Simulation summary

nickel oxide (R-3m, No. 166), Ge incorporated on the O sublattice, 1 in 32 by HSE06+SOC → total magnetization of the cell 0.001 Bohr magnetons, max. atomic spin moment ms 1.614 Bohr magnetons, largest single-atom μ_orb (magnitude) 0.176 Bohr magnetons